When Cd2HgSeTe2 (space group P3m1) (biaxial ε∥ = +1.5%, (0001) plane) is calculated with PET-MAD-S 1.6 (machine-learned potential), the ΔE vs. the undeformed cell is 3.002 meV per atom and the avg. in-plane stress (+ = tension) is 0.968 GPa.